- aqueous oxidation of the Si-Si bond of SiF3-SiH2BH3⁻ (a cluster model of boron-doped silicon) by H2O2, stepwise oxidative pathway, 1 M etchant, 3 added explicit waters: PBE0-D3(BJ)/SMD//B3LYP-D4 (remark: this method missed its lab check) Gibbs energy change ΔG for forming the prereaction complex from the separated reactants at 25 °C 28.6 kJ mol⁻¹, G<sub>rel</sub> of the intermediate (adduct, 25 °C, separated reactants as reference) 57.2 kJ mol⁻¹, G<sub>rel</sub> of TS2 (Si–O formation + Si–Si scission + O–O scission + H transfer, 25 °C, zero at isolated reactants) 74.1 kJ mol⁻¹, ΔG of the product complex vs. separated reactants (25 °C) -474.9 kJ mol⁻¹
- F⁻/NH<sub>4</sub>⁺ attack on the Si–O bond of Si(NH<sub>2</sub>)<sub>3</sub>–OSiH<sub>3</sub> (SiON cluster model) in water, 3 additional explicit water molecules, 1 M preassociated etchant, associative pathway: r2SCAN-D4/SMD//B3LYP-D4 (remark: this method missed its lab check) Gibbs energy change ΔG for forming the prereaction complex from the separated reactants at 25 °C 25.0 kJ mol⁻¹, G(TS1) − G(separated reactants) for Si–O bond formation with H transfer at 25 °C 53.3 kJ mol⁻¹, G<sub>rel</sub> of the 1st intermediate (adduct, T = 25 °C, referenced to separated reactants) -10.4 kJ mol⁻¹, relative free energy of the second transition structure (H transfer) at 25 °C, with the sum of the isolated reactants set to zero -4.0 kJ mol⁻¹, Gibbs free energy of the second intermediate (adduct) relative to the separated reactants at 25 °C -28.3 kJ mol⁻¹, relative Gibbs energy of the third transition state (Si-F bond formation, 25 °C, separated reactants = 0) 18.4 kJ mol⁻¹
- the aqueous oxidation of the Si-H bond of SiF3-H by peracetic acid with HF, 3 further explicit waters, etchant at 1 mol/L, its parts already together, multistep oxidation: ωB97M-V/SMD//B3LYP-D4 (remark: this method missed its lab check) Gibbs energy change ΔG for forming the prereaction complex from the separated reactants at 25 °C 18.1 kJ mol⁻¹, ΔG<sub>TS1</sub> vs. isolated reactants (Si–O bond making plus 3 H transfers, T = 25 °C) 30.4 kJ mol⁻¹, G<sub>rel</sub> of the 1st intermediate (adduct, T = 25 °C, referenced to separated reactants) 28.4 kJ mol⁻¹, free energy of the second transition state (Si–F bond formation and hydrogen transfer) with respect to the isolated reactants at 25 °C 46.1 kJ mol⁻¹, Gibbs free energy of the second intermediate (adduct) relative to the separated reactants at 25 °C 37.7 kJ mol⁻¹, Gibbs energy of the third transition state relative to the separated reactants (H-O forms, Si-H breaks and O-O breaks, 25 °C) 72.3 kJ/mol
- HF<sub>2</sub>⁻-mediated Ge–O cleavage of Ge(OH)<sub>3</sub>-OSiH<sub>3</sub>, a cluster model of oxidized SiGe, in aqueous solution, 4 extra explicit H2O, [etchant] = 1 M, associative pathway: ωB97M-V/SMD//B3LYP-D4 (remark: this method missed its lab check) Gibbs energy change ΔG for forming the prereaction complex from the separated reactants at 25 °C 8.0 kJ mol⁻¹, ΔG‡(TS1) vs. separated reactants (Ge–F formation, 25 °C) 26.6 kJ mol⁻¹, G<sub>rel</sub> of the intermediate (adduct, 25 °C, separated reactants as reference) 6.6 kJ mol⁻¹, free energy of the second transition state (Ge–O bond breaking and hydrogen transfer) with respect to the isolated reactants at 25 °C 35.9 kJ mol⁻¹, ΔG of the product complex vs. separated reactants (25 °C) -8.1 kJ mol⁻¹
- aqueous-phase Si–C scission by HF in the SiF<sub>3</sub>-C(SiH<sub>3</sub>)<sub>3</sub> cluster model of SiC or SiCO, 3 extra explicit H2O, [etchant] = 1 M, associative pathway: ωB97M-V/SMD//B3LYP-D4 (remark: this method missed its lab check) Gibbs energy change ΔG for forming the prereaction complex from the separated reactants at 25 °C 29.0 kJ mol⁻¹, G(TS1) − G(separated reactants) for Si–F bond formation with H transfer at 25 °C 33.2 kJ mol⁻¹, G<sub>rel</sub> of the intermediate (adduct, 25 °C, separated reactants as reference) 8.3 kJ mol⁻¹, Gibbs energy at 25 °C of the second transition state, where the Si–C bond is cleaved and hydrogen is transferred, referenced to infinitely separated reactants 130.1 kJ mol⁻¹, ΔG of the product complex vs. separated reactants (25 °C) -62.9 kJ mol⁻¹
- the aqueous cleavage of the Si-N bond of Si(OPO(OH)2)(OH)2-NHSiH3 (a cluster model of nitride in phosphoric acid) by water (helped by NH3), 3 further explicit waters, etchant at 1 mol/L, associative path: r2SCAN-D4/SMD//B3LYP-D4 (remark: this method missed its lab check) Gibbs energy change ΔG for forming the prereaction complex from the separated reactants at 25 °C -68.9 kJ mol⁻¹, G(TS1) − G(separated reactants) for Si–O bond formation with H transfer at 25 °C -15.1 kJ mol⁻¹, G<sub>rel</sub> of the intermediate (adduct, 25 °C, separated reactants as reference) -58.1 kJ mol⁻¹, Gibbs free energy change ΔG on going from the separated reactants to the second TS (Si–N scission) at 25 °C -53.2 kJ mol⁻¹, ΔG of the product complex vs. separated reactants (25 °C) -99.4 kJ mol⁻¹
- oxidation of the Si-Si bond of SiH(SiH<sub>3</sub>)F-SiH<sub>3</sub> (Si cluster model) by peracetic acid(aq) with HF(aq), +3 explicit H2O, [preassociated etchant] = 1 M, stepwise oxidation: r2SCAN-D4/SMD//B3LYP-D4 (remark: this method missed its lab check) Gibbs energy change ΔG for forming the prereaction complex from the separated reactants at 25 °C 28.9 kJ mol⁻¹, G<sub>rel</sub> of the intermediate (adduct, 25 °C, separated reactants as reference) 32.9 kJ mol⁻¹, Gibbs free energy of TS2 (Si–O bond formation, Si–Si and O–O bond cleavage, 3 H transfers) relative to the separated reactants at 25 °C 36.8 kJ mol⁻¹, ΔG of the product complex vs. separated reactants (25 °C) -492.8 kJ mol⁻¹
- the aqueous cleavage of the Ge-O bond of Ge(OGeH3)2(OH)-OGeH3 (a cluster model of GeO2) by H2O2 (keeping its O-O bond), 3 further explicit waters, etchant at 1 mol/L, associative path: r2SCAN-D4/SMD//B3LYP-D4 (remark: this method missed its lab check) Gibbs energy change ΔG for forming the prereaction complex from the separated reactants at 25 °C 10.9 kJ mol⁻¹, G<sub>rel</sub> of the 1st intermediate (adduct, T = 25 °C, referenced to separated reactants) 42.5 kJ mol⁻¹, Gibbs free energy of the second intermediate (adduct) relative to the separated reactants at 25 °C 31.2 kJ mol⁻¹, G<sub>rel</sub> of the 3rd TS (Ge-O bond-breaking step, T = 25 °C, zero at isolated reactants) 43.8 kJ mol⁻¹, ΔG of the product complex vs. separated reactants (25 °C) 29.7 kJ mol⁻¹
- Zr–O bond cleavage in Zr(OH)<sub>2</sub>F-OZr(OH)<sub>3</sub> (a cluster model of ZrO<sub>2</sub>) by H<sub>2</sub>O<sub>2</sub> in aqueous solution with the reagent's O–O bond left intact, 1 M etchant, 3 more waters treated explicitly, bond from the metal to the incoming group forms first: LC-ωPBE-D3(BJ)/SMD//B3LYP-D4 (remark: this method missed its lab check; includes the metal's uptake of water; the metal may hold too few waters; forms with a further bridge, which can be much lower, were left out) Gibbs energy change ΔG for forming the prereaction complex from the separated reactants at 25 °C -72.7 kJ mol⁻¹, ΔG‡(TS1) vs. separated reactants (Zr–O formation, 25 °C) -49.1 kJ mol⁻¹, Gibbs free energy of the first intermediate (bond intact, new non-water ligand on the metal) relative to the separated reactants at 25 °C -76.2 kJ mol⁻¹, relative free energy of the second transition structure (H transfer) at 25 °C, with the sum of the isolated reactants set to zero -62.6 kJ mol⁻¹, G<sub>rel</sub> of intermediate 3 (bond intact, new non-H2O ligand on metal, zero at separated reactants, 25 °C) -89.1 kJ mol⁻¹
- Ge-Si bond breaking by H2O in the water-solvated GeH<sub>2</sub>(SiH<sub>3</sub>)-SiH<sub>3</sub> cluster model of SiGe, in water alone, 1 additional explicit solvent water, direct route with no adduct: ωB97M-V/C-PCM//B3LYP-D4 (remark: this method missed its lab check) Gibbs energy change ΔG for forming the prereaction complex from the separated reactants at 25 °C 25.8 kJ mol⁻¹, relative free energy of the TS (Ge-O formation, Ge-Si cleavage and H transfer, separated reactants = 0, 25 °C) 210.1 kJ mol⁻¹, ΔG of the product complex vs. separated reactants (25 °C) 29.9 kJ mol⁻¹
- cleavage of the Si–Si bond in the Si cluster model SiH(SiH<sub>3</sub>)<sub>2</sub>-SiH<sub>3</sub> by aqueous HF<sub>2</sub>⁻, 2 extra explicit H2O, [etchant] = 1 M, associative pathway: DLPNO-CCSD(T)/CBS//B3LYP-D4 plus ωB97M-V/SMD solvation (remark: this method missed its lab check) Gibbs energy change ΔG for forming the prereaction complex from the separated reactants at 25 °C 32.4 kJ mol⁻¹, ΔG‡(TS1) vs. separated reactants (Si–F formation, 25 °C) 84.5 kJ mol⁻¹, G<sub>rel</sub> of the 1st intermediate (adduct, T = 25 °C, referenced to separated reactants) 76.5 kJ mol⁻¹, Gibbs free energy of TS2 (Si–Si bond cleavage) relative to the separated reactants at 25 °C 111.4 kJ mol⁻¹, relative free energy of the bond-cleaved second intermediate bearing a new group on its center (25 °C, sum of isolated reactants set to zero) 116.5 kJ mol⁻¹, ΔG(separated reactants → H-transfer TS3) at 25 °C 118.6 kJ mol⁻¹
- Si–N bond cleavage in the silicon nitride cluster model Si(NH<sub>2</sub>)F<sub>2</sub>-N(SiH<sub>3</sub>)<sub>2</sub> by HF with H<sub>3</sub>PO<sub>4</sub> in aqueous solution, 3 additional explicit water molecules, 1 M preassociated etchant, associative pathway: PBE0-D3(BJ)/SMD//B3LYP-D4 (remark: this method missed its lab check) Gibbs energy change ΔG for forming the prereaction complex from the separated reactants at 25 °C 19.4 kJ mol⁻¹, G<sub>rel</sub> of the 1st intermediate (adduct, T = 25 °C, referenced to separated reactants) -28.3 kJ mol⁻¹, ΔG of TS2 vs. separated reactants (Si–O formation, 25 °C) -0.6 kJ mol⁻¹, Gibbs energy ΔG at 25 °C of the third intermediate (an adduct) referenced to infinitely separated reactants -61.6 kJ mol⁻¹, ΔG<sub>TS4</sub> relative to the sum of the isolated reactants (Si-N scission, T = 25 °C) -35.4 kJ mol⁻¹, ΔG of the product complex vs. separated reactants (25 °C) -65.0 kJ mol⁻¹
- the aqueous cleavage of the Si-C bond of Si(OSiH3)2(OH)-CH3 (a cluster model of a low-k organosilicate) by H3PO4, 3 further explicit waters, etchant at 1 mol/L, direct path with no adduct: ωB97M-V/C-PCM//B3LYP-D4 (remark: this method missed its lab check) Gibbs energy change ΔG for forming the prereaction complex from the separated reactants at 25 °C 27.8 kJ mol⁻¹, Gibbs energy barrier ΔG‡ from separated reactants, Si-O forming and Si-C breaking with 3 H transfers, 25 °C 194.3 kJ mol⁻¹, ΔG of the product complex vs. separated reactants (25 °C) -70.6 kJ mol⁻¹
- neutral hydrolysis in water of the Si–C linkage in SiF<sub>3</sub>–C<sub>6</sub>H<sub>5</sub> (cluster model of a low-k film as made or after plasma exposure), associative reaction in pure water with 3 more waters included explicitly: LC-ωPBE-D3(BJ)/SMD//B3LYP-D4 (remark: this method missed its lab check) Gibbs energy change ΔG for forming the prereaction complex from the separated reactants at 25 °C 22.3 kJ mol⁻¹, ΔG‡(TS1) vs. separated reactants (Si–O formation, 25 °C) 28.4 kJ mol⁻¹, G<sub>rel</sub> of the intermediate (adduct, 25 °C, separated reactants as reference) 14.5 kJ mol⁻¹, ΔG(TS2) vs. separated reactants (Si–C scission, 3 H transfers, 25 °C) 119.9 kJ mol⁻¹, ΔG of the product complex vs. separated reactants (25 °C) -71.7 kJ mol⁻¹
- the aqueous cleavage of the Si-Si bond of Si(OH)3-SiH(SiH3)2 (a cluster model of silicon) by HF2⁻, 3 further explicit waters, etchant at 1 mol/L, associative path: LC-ωPBE-D3(BJ)/SMD//B3LYP-D4 (remark: this method missed its lab check) Gibbs energy change ΔG for forming the prereaction complex from the separated reactants at 25 °C 12.9 kJ mol⁻¹, ΔG‡(TS1) vs. separated reactants (Si–F formation, 25 °C) 50.8 kJ mol⁻¹, G<sub>rel</sub> of the 1st intermediate (adduct, T = 25 °C, referenced to separated reactants) 30.3 kJ mol⁻¹, Gibbs free energy of TS2 (Si–Si bond cleavage) relative to the separated reactants at 25 °C 68.1 kJ mol⁻¹, relative free energy of the bond-cleaved second intermediate bearing a new group on its center (25 °C, sum of isolated reactants set to zero) 31.5 kJ mol⁻¹, ΔG(separated reactants → H-transfer TS3) at 25 °C 41.5 kJ mol⁻¹
- Si-O bond breaking in Si(C<sub>2</sub>H<sub>5</sub>)(CH<sub>3</sub>)<sub>2</sub>-OSiH<sub>3</sub> by acid hydrolysis with aqueous H<sub>3</sub>O⁺, as a cluster model of a silylated oxide or low-k film, 1 M etchant, +3 explicit H2O, direct reaction, no adduct formed: ωB97M-V/SMD//B3LYP-D4 (remark: this method missed its lab check; probably too high, as the hydronium must stay beside the bond) Gibbs energy change ΔG for forming the prereaction complex from the separated reactants at 25 °C 35.2 kJ mol⁻¹, Gibbs free energy of the transition state (Si–O formation, Si–O cleavage and 2 H transfers) relative to the separated reactants at 25 °C 97.6 kJ mol⁻¹, ΔG of the product complex vs. separated reactants (25 °C) 52.1 kJ mol⁻¹
- oxidative attack of H<sub>2</sub>SO<sub>5</sub> on the Si–Ge bond of the Si(GeH<sub>3</sub>)<sub>2</sub>(OH)–GeH<sub>3</sub> cluster model of SiGe in water, +3 explicit H2O, [preassociated etchant] = 1 M, stepwise oxidation: ωB97M-V/C-PCM//B3LYP-D4 (remark: this method missed its lab check) Gibbs energy change ΔG for forming the prereaction complex from the separated reactants at 25 °C 18.7 kJ mol⁻¹, G<sub>rel</sub> of the intermediate (adduct, 25 °C, separated reactants as reference) 84.9 kJ mol⁻¹, free energy of the second TS referenced to infinitely separated reactants (Ge–O forms, Si–Ge breaks, O–O breaks, 2 H transfers) at 25 °C 83.9 kJ mol⁻¹, ΔG of the product complex vs. separated reactants (25 °C) -429.7 kJ mol⁻¹
- HF<sub>2</sub>⁻-induced splitting of Si(OH)<sub>3</sub>-OSi(OSiH<sub>3</sub>)<sub>3</sub> (SiO<sub>2</sub> model cluster) at its Si–O bond under aqueous conditions, 3 extra explicit H2O, [etchant] = 1 M, associative pathway: LC-ωPBE-D3(BJ)/SMD//B3LYP-D4 (remark: this method missed its lab check) Gibbs energy change ΔG for forming the prereaction complex from the separated reactants at 25 °C 12.3 kJ mol⁻¹, G(TS1) − G(separated reactants) for Si–F bond formation with H transfer at 25 °C 59.3 kJ mol⁻¹, G<sub>rel</sub> of the 1st intermediate (adduct, T = 25 °C, referenced to separated reactants) 30.8 kJ mol⁻¹, Gibbs free energy of the second intermediate (adduct) relative to the separated reactants at 25 °C 37.5 kJ mol⁻¹, G<sub>rel</sub> of the 3rd TS (Si-O bond-breaking step, T = 25 °C, zero at isolated reactants) 44.7 kJ mol⁻¹, ΔG of the product complex vs. separated reactants (25 °C) 13.3 kJ mol⁻¹
- the aqueous cleavage of the Si-P bond of Si(OH)3-PH2 (a cluster model of phosphorus-doped silicon) by water, 3 further explicit waters, in pure water, associative path: ωB97M-V/SMD//B3LYP-D4 (remark: this method missed its lab check) Gibbs energy change ΔG for forming the prereaction complex from the separated reactants at 25 °C 12.6 kJ mol⁻¹, ΔG‡(TS1) vs. separated reactants (Si–O formation, 25 °C) 53.9 kJ mol⁻¹, G<sub>rel</sub> of the 1st intermediate (adduct, T = 25 °C, referenced to separated reactants) 50.8 kJ mol⁻¹, free energy of the second transition state (Si–P bond breaking and hydrogen transfer) with respect to the isolated reactants at 25 °C 86.9 kJ mol⁻¹, relative free energy of the bond-cleaved second intermediate bearing a new group on its center (25 °C, sum of isolated reactants set to zero) 59.7 kJ mol⁻¹, ΔG(separated reactants → H-transfer TS3) at 25 °C 68.5 kJ mol⁻¹
- aqueous Ga(OH)<sub>2</sub>(H<sub>2</sub>O)-NH<sub>2</sub> + H<sub>3</sub>PO<sub>4</sub> reaction (Ga–N cleavage, GaN cluster model), 1 M etchant, 3 more waters treated explicitly, bond from the metal to the incoming group forms first: PBE0-D3(BJ)/SMD//B3LYP-D4 (remark: this method missed its lab check; includes the metal's uptake of water; the metal may hold too few waters) Gibbs energy change ΔG for forming the prereaction complex from the separated reactants at 25 °C -7.8 kJ mol⁻¹, ΔG‡(TS1) vs. separated reactants (Ga–O formation, 25 °C) 6.7 kJ mol⁻¹
- Si(CH<sub>3</sub>)<sub>2</sub>(NH<sub>2</sub>)-NHSiH<sub>3</sub> + NH<sub>4</sub>⁺/F⁻ (aqueous Si–N cleavage, SiCN cluster model), 3 additional explicit water molecules, 1 M preassociated etchant, associative pathway: r2SCAN-D4/SMD//B3LYP-D4 (remark: this method missed its lab check) Gibbs energy change ΔG for forming the prereaction complex from the separated reactants at 25 °C 13.6 kJ mol⁻¹, G(TS1) − G(separated reactants) for Si–F bond formation with H transfer at 25 °C 56.5 kJ mol⁻¹, G<sub>rel</sub> of the intermediate (adduct, 25 °C, separated reactants as reference) 39.3 kJ mol⁻¹, ΔG of the product complex vs. separated reactants (25 °C) -24.6 kJ mol⁻¹
- aqueous cleavage of the Si-Sb bond of SiH2(OH)-SbH2 (a cluster model of antimony-doped silicon) by HF2⁻ with NH4⁺, 3 additional explicit water molecules, 1 M preassociated etchant, associative pathway: PBE0-D3(BJ)/SMD//B3LYP-D4 (remark: this method missed its lab check) Gibbs energy change ΔG for forming the prereaction complex from the separated reactants at 25 °C 17.9 kJ mol⁻¹, ΔG‡(TS1) vs. separated reactants (Si–F formation, 25 °C) 49.8 kJ mol⁻¹, G<sub>rel</sub> of the 1st intermediate (adduct, T = 25 °C, referenced to separated reactants) 36.7 kJ mol⁻¹, Gibbs free energy change ΔG on going from the separated reactants to the second TS (Si–Sb scission) at 25 °C 40.0 kJ mol⁻¹, relative free energy of the bond-cleaved second intermediate bearing a new group on its center (25 °C, sum of isolated reactants set to zero) 32.5 kJ mol⁻¹, ΔG of the product complex vs. separated reactants (25 °C) -56.6 kJ mol⁻¹
- aqueous Sn(OH)<sub>3</sub>-OSn(OH)<sub>3</sub> + F⁻ reaction (Sn–O cleavage, SnO<sub>2</sub> cluster model), 1 M etchant, 4 more waters treated explicitly, bond from the metal to the incoming group forms first: r2SCAN-D4/SMD//B3LYP-D4 (remark: this method missed its lab check; includes the metal's uptake of water; the metal may hold too few waters; forms with a further bridge, which can be much lower, were left out) Gibbs energy change ΔG for forming the prereaction complex from the separated reactants at 25 °C -114.6 kJ mol⁻¹, ΔG‡(TS1) vs. separated reactants (Sn–F formation, 25 °C) -83.8 kJ mol⁻¹, free energy at 25 °C of the intermediate with the bond unbroken and a new non-aqua ligand on the metal centre, relative to the isolated reactants -149.4 kJ mol⁻¹, Gibbs free energy change ΔG on going from the separated reactants to the second TS (Sn–O scission) at 25 °C -93.3 kJ mol⁻¹, ΔG of the product complex vs. separated reactants (25 °C) -126.3 kJ mol⁻¹
- the aqueous cleavage of the Si-O bond of Si(CH3)(OH)2-OSiH3 (a cluster model of a low-k organosilicate) by HF2⁻, 2 further explicit waters, etchant at 1 mol/L, associative path: r2SCAN-D4/SMD//B3LYP-D4 (remark: this method missed its lab check) Gibbs energy change ΔG for forming the prereaction complex from the separated reactants at 25 °C 4.7 kJ mol⁻¹, ΔG‡(TS1) vs. separated reactants (Si–F formation, 25 °C) 52.4 kJ mol⁻¹, G<sub>rel</sub> of the intermediate (adduct, 25 °C, separated reactants as reference) 41.2 kJ mol⁻¹, free energy of the second transition state (Si–O bond breaking and hydrogen transfer) with respect to the isolated reactants at 25 °C 48.0 kJ mol⁻¹, ΔG of the product complex vs. separated reactants (25 °C) -0.9 kJ mol⁻¹